Simulation summary

Crystal  Space group  Case  measured  Method  Remark  Result
zinc-blende SiGe  F-43m  -  -  PBEsol  doubtful  isotropic average of the lattice thermal conductivity tensor at 300 K 105.4 W/mK; direction-averaged lattice contribution to the thermal conductivity at 300 K with every element isotopically pure 143.6 W/mK
RuO2  P42/mnm  +0.5% uniaxial strain along [110]  -  PBEsol  -  average transverse strain -0.079 %
AlB2-type B2V  -  -  Young's modulus = 510 GPa  PBEsol  -  D(E) averaged from about 0.2 eV below to about 0.2 eV above EF 0.391 states/eV per atom; average band velocity magnitude at EF 5.065 10⁵ m/s; Voigt–Reuss–Hill shear modulus 257.0 GPa; polycrystalline Young's modulus (Hill) 599.8 GPa; elastic stiffness constant C11 713.4 GPa; elastic stiffness constant C12 126.3 GPa
Sc2GaN3  P-3m1  -  -  HSE06  -  calculated direct gap Eg,dir 3.138 eV